First-principles data

formula; symmetry; method; remark; result
P4S3(120) surface; Pnma, no. 62; r²SCAN+rVV10; -; surface energy per unit area 0.2 J m⁻²
Nb4BeC2; Cmcm, no. 63; DFT (r2SCAN); -; "width of the hyperbolic energy window 0.00 eV; C* 3; L* 76; colour coordinate a* 2; CIE b* 2; lowest plasma energy ħω_p over all polarisations 2.21 eV"
ordered Sr0.5Ca0.5P; P-62m, no. 189; perturbation theory (r²SCAN); -; high-frequency dielectric constant used as input to AMSET 6.8
PdPt8; I4/mmm, no. 139; DFT (r2SCAN); the magnetic order is undecided; "largest site-resolved magnetic moment 0.39 Bohr magnetons; net magnetization 0.26 T; absolute spin polarisation at the Fermi level 29 %; energy of the lowest non-ferromagnetic order relative to the ferromagnetic state 2 meV per magnetic atom"
ZrNb2AlC2; P63/mmc; DFT (r2SCAN); -; calculated band-gap energy 0.0 eV
ZnGa2SiAs4; I-4, no. 82; DFT (r2SCAN); -; formation enthalpy -0.4 eV/atom
CdIn4Sb4S; R3m; Boltzmann equation in the hybrid HSE06; -; "wave-like tunneling fraction of κ_L at 300 K from the Boltzmann transport equation with HSE06 3.34 %; mean relative phonon linewidth at 300 K (BTE, HSE06) 3.40 %"
MgZr2O5; Cmcm, no. 63; a learned potential, quasi-harmonic to first order, on a structure that the potential relaxed and DFT didn't; -; MLIP-predicted c-axis CTE at 300 K 8.3 ×10⁻⁶ K⁻¹
CuAsO4; C2/c, no. 15; r²SCAN+U; -; calculated smallest direct band-gap energy E_g,dir 1.32 eV
RhSbSe; P2_13, no. 198; r²SCAN+rVV10; -; "highest principal lattice thermal conductivity (LTC) at 300 K from an r2SCAN phonon BTE calculation 18.15 W/m·K; increase in lattice thermal conductivity on isotopic purification at 300 K (dispersion-corrected r2SCAN) 5.3 %"
NdMgCu4; F-43m, no. 216; DFT (r2SCAN); -; bulk modulus 95 GPa
YBi12O20; I23; Meep, on r²SCAN; -; "365 nm extinction ratio as a wire-grid polarizer 5.4 dB; transmittance of the wire-grid polariser at a wavelength of 365 nm 87 %"